| Formula | Space group | Functional | me* [mₑ] |
|---|---|---|---|
| MgCd3STe3 | P3m1 | DFT (r2SCAN) | 0.14 |